DFT results

Calculations on gaseous GeF2(OH) (name: difluoro(hydroxo)germanium) with B2GP-PLYP-D3(BJ)//ωB97X-D3(BJ) (remark: not checked against measurements) yield a vertical ionization energy of 10.49 eV, an adiabatic ionization energy of 9.19 eV, a vertical electron affinity of 2.41 eV, an adiabatic electron affinity of 3.30 eV and an anion vertical detachment energy of 4.10 eV.

With PBE0-D3(BJ)//ωB97X-D3(BJ), we obtain for gaseous SnCpMe3 (name: (cyclopentadienyl)trimethyltin) (remark: not checked against measurements) a vertical ionization energy of 7.82 eV, an adiabatic ionization energy of 7.34 eV, an adiabatic electron affinity (the anion is rearranged) of 0.09 eV and an anion vertical detachment energy (the anion is rearranged) of 1.79 eV.

Calculations on gaseous mmp (name: 1-methoxy-2-methyl-2-propoxyl radical) with B2GP-PLYP-D3(BJ)//ωB97X-D3(BJ) (remark: not checked against measurements) yield a vertical ionization energy of 9.31 eV, an adiabatic ionization energy (the cation is rearranged) of 5.41 eV, a vertical electron affinity of 1.81 eV and an anion vertical detachment energy of 2.15 eV.

Calculations on gaseous Rh(OAc)2 (name: bis(acetato)rhodium) with r2SCAN-D4//ωB97X-D3(BJ) (remark: not checked against measurements) yield a vertical ionization energy of 8.32 eV, a vertical electron affinity of 1.44 eV, an adiabatic electron affinity of 1.49 eV and an anion vertical detachment energy of 1.64 eV.

With PBE0-D3(BJ)//ωB97X-D3(BJ), we obtain for gaseous Ni(MeCp)(allyl) (name: (allyl)(methylcyclopentadienyl)nickel) (remark: not checked against measurements; the double hybrid and the other functionals disagree) a vertical ionization energy of 6.70 eV and an anion vertical detachment energy of 1.05 eV.

Calculations on gaseous Si(iBu)Cl2 (name: dichloro(isobutyl)silicon) with CCSD(T)//ωB97X-D3(BJ) (remark: not checked against measurements) yield a vertical ionization energy of 8.14 eV, an adiabatic ionization energy of 6.95 eV, a vertical electron affinity of 1.33 eV and an anion vertical detachment energy of 2.98 eV.

Calculations on gaseous ZrCl3(NH2) (name: amidotrichlorozirconium) with PBE0-D3(BJ)//ωB97X-D3(BJ) (remark: not checked against measurements) yield a vertical ionization energy of 10.22 eV, an adiabatic ionization energy of 9.63 eV, a vertical electron affinity of 0.56 eV, an adiabatic electron affinity of 1.02 eV and an anion vertical detachment energy of 1.61 eV.

With PBE0-D3(BJ)//ωB97X-D3(BJ), we obtain for gaseous Nb(NH2)2 (name: diamidoniobium) (remark: not checked against measurements) a vertical ionization energy of 6.79 eV, an adiabatic ionization energy of 6.33 eV, a vertical electron affinity of 0.20 eV, an adiabatic electron affinity of 0.27 eV and an anion vertical detachment energy of 0.28 eV.

With ωB97M-V//ωB97X-D3(BJ), we obtain for gaseous TaMeCl (name: chloro(methyl)tantalum) (remark: not checked against measurements; a ground state's spin is unsure) a vertical ionization energy of 7.34 eV, an adiabatic ionization energy of 6.97 eV, a vertical electron affinity of 1.16 eV, an adiabatic electron affinity of 1.32 eV and an anion vertical detachment energy of 1.49 eV.

With PBE0-D3(BJ)//ωB97X-D3(BJ), we obtain for gaseous ZnMe(NEt2) (name: (diethylamido)(methyl)zinc) (remark: not checked against measurements) a vertical ionization energy of 7.24 eV and an adiabatic ionization energy of 7.03 eV.

Calculations on gaseous Mo(CO)6 (name: hexacarbonylmolybdenum) with r2SCAN-D4//ωB97X-D3(BJ) yield a vertical ionization energy of 8.80 eV and an adiabatic ionization energy of 8.61 eV.

With PBE0-D3(BJ)//ωB97X-D3(BJ), we obtain for gaseous SiH3(OAc) (name: (acetato)silane) (remark: not checked against measurements) a vertical ionization energy of 10.51 eV and an adiabatic ionization energy (the cation is in loosely held pieces) of 9.70 eV.

With ωB97M-V//ωB97X-D3(BJ), we obtain for gaseous isoprene (name: 2-methyl-1,3-butadiene) a vertical ionization energy of 8.76 eV and an adiabatic ionization energy of 8.55 eV.

Calculations on gaseous SnH2(OMe2) (name: (dimethyl ether)dihydridotin) with ωB97M-V//ωB97X-D3(BJ) (remark: not checked against measurements) yield a vertical ionization energy of 7.87 eV, an adiabatic ionization energy of 7.30 eV, an adiabatic electron affinity (the anion is in loosely held pieces) of 0.71 eV and an anion vertical detachment energy (the anion is in loosely held pieces) of 1.34 eV.

Calculations on gaseous TiH3(SH) (name: trihydrido(sulfanyl)titanium) with CCSD(T)//ωB97X-D3(BJ) (remark: not checked against measurements) yield a vertical ionization energy of 10.56 eV, an adiabatic ionization energy (the cation is rearranged) of 7.68 eV, a vertical electron affinity of 1.42 eV, an adiabatic electron affinity of 1.87 eV and an anion vertical detachment energy of 2.09 eV.

With r2SCAN-D4//ωB97X-D3(BJ), we obtain for gaseous Co(MeCp)(CO)2 (name: dicarbonyl(methylcyclopentadienyl)cobalt) (remark: the double hybrid and the other functionals disagree) a vertical ionization energy of 7.43 eV and an adiabatic ionization energy of 7.17 eV.

Calculations on gaseous GeMe(SiH3) (name: methyl(silyl)germanium) with B2GP-PLYP-D3(BJ)//ωB97X-D3(BJ) (remark: not checked against measurements) yield a vertical ionization energy of 8.18 eV, an adiabatic ionization energy of 7.62 eV, a vertical electron affinity of 1.10 eV, an adiabatic electron affinity of 1.26 eV and an anion vertical detachment energy of 1.35 eV.

Calculations on gaseous SnF4(thf) (name: tetrafluoro(tetrahydrofuran)tin) with PBE0-D3(BJ)//ωB97X-D3(BJ) (remark: not checked against measurements) yield a vertical ionization energy of 11.26 eV, an adiabatic ionization energy (the cation is in loosely held pieces) of 9.78 eV, a vertical electron affinity of 0.40 eV, an adiabatic electron affinity (the anion is in loosely held pieces) of 1.84 eV and an anion vertical detachment energy (the anion is in loosely held pieces) of 4.24 eV.

With CCSD(T)//ωB97X-D3(BJ), we obtain for gaseous Se(OMe) (name: methoxoselenium) (remark: not checked against measurements) a vertical ionization energy of 8.89 eV, an adiabatic ionization energy of 8.74 eV, a vertical electron affinity of 1.63 eV, an adiabatic electron affinity of 1.85 eV and an anion vertical detachment energy of 1.96 eV.

Calculations on gaseous BEtCl (name: chloro(ethyl)boron) with ωB97M-V//ωB97X-D3(BJ) (remark: not checked against measurements) yield a vertical ionization energy of 7.74 eV, a vertical electron affinity of 0.13 eV, an adiabatic electron affinity of 0.76 eV and an anion vertical detachment energy of 1.25 eV.

With CCSD(T)//ωB97X-D3(BJ), we obtain for gaseous TaF2Cl2 (name: dichlorodifluorotantalum) (remark: not checked against measurements) a vertical ionization energy of 8.18 eV, an adiabatic ionization energy of 7.37 eV, a vertical electron affinity of 1.03 eV, an adiabatic electron affinity of 2.10 eV and an anion vertical detachment energy of 2.84 eV.

Calculations on gaseous ZnMe(CH2tBu) (name: methyl(neopentyl)zinc) with ωB97M-V//ωB97X-D3(BJ) yield a vertical ionization energy of 8.88 eV.

With ωB97M-V//ωB97X-D3(BJ), we obtain for gaseous ReBr5 (name: rhenium pentabromide) (remark: not checked against measurements; far from the other functionals) a vertical ionization energy of 9.22 eV, an adiabatic ionization energy of 9.18 eV, an adiabatic electron affinity of 4.09 eV and an anion vertical detachment energy of 4.59 eV.

With r2SCAN-D4//ωB97X-D3(BJ), we obtain for gaseous Ge(SH) (name: (sulfanyl)germanium) (remark: not checked against measurements) a vertical ionization energy of 7.53 eV, an adiabatic ionization energy of 7.48 eV, a vertical electron affinity of 0.90 eV, an adiabatic electron affinity of 1.06 eV and an anion vertical detachment energy of 1.19 eV.

With PBE0-D3(BJ)//ωB97X-D3(BJ), we obtain for gaseous HfOI2 (name: diiodooxohafnium) (remark: not checked against measurements) a vertical ionization energy of 9.60 eV, an adiabatic ionization energy of 9.22 eV and an adiabatic electron affinity of 2.31 eV.

Calculations on gaseous MnMe2 (name: dimethylmanganese) with ωB97M-V//ωB97X-D3(BJ) (remark: spin-contaminated) yield a vertical ionization energy of 8.84 eV.

With r2SCAN-D4//ωB97X-D3(BJ), we obtain for gaseous In(SiH3)3 (name: tris(silyl)indium) (remark: not checked against measurements) a vertical ionization energy of 8.54 eV, an adiabatic ionization energy of 7.83 eV, a vertical electron affinity of 1.28 eV, an adiabatic electron affinity of 1.58 eV and an anion vertical detachment energy of 2.11 eV.

With CCSD(T)//ωB97X-D3(BJ), we obtain for gaseous CMe (name: methylcarbon) (remark: not checked against measurements) a vertical ionization energy of 8.69 eV, an adiabatic ionization energy of 8.45 eV, a vertical electron affinity of 0.17 eV and an anion vertical detachment energy of 0.63 eV.

With B2GP-PLYP-D3(BJ)//ωB97X-D3(BJ), we obtain for gaseous AlF3(py) (name: trifluoro(pyridine)aluminium) (remark: not checked against measurements) a vertical ionization energy of 11.09 eV, an adiabatic ionization energy of 10.68 eV, a vertical electron affinity of 0.55 eV, an adiabatic electron affinity of 1.02 eV and an anion vertical detachment energy of 1.33 eV.

Calculations on gaseous LaOBr (name: bromooxolanthanum) with ωB97M-V//ωB97X-D3(BJ) (remark: not checked against measurements) yield a vertical ionization energy of 9.08 eV, an adiabatic ionization energy of 8.93 eV, a vertical electron affinity of 0.91 eV, an adiabatic electron affinity of 0.94 eV and an anion vertical detachment energy of 1.03 eV.

With PBE0-D3(BJ)//ωB97X-D3(BJ), we obtain for gaseous OsMe4 (name: tetramethylosmium) (remark: not checked against measurements) a vertical ionization energy of 7.14 eV, an adiabatic ionization energy of 7.04 eV, an adiabatic electron affinity of 0.10 eV and an anion vertical detachment energy of 1.27 eV.

With r2SCAN-D4//ωB97X-D3(BJ), we obtain for gaseous MoO2Cl(NEt2) (name: chloro(diethylamido)dioxomolybdenum) (remark: not checked against measurements) a vertical ionization energy of 9.07 eV, a vertical electron affinity of 0.47 eV, an adiabatic electron affinity of 1.45 eV and an anion vertical detachment energy of 2.30 eV.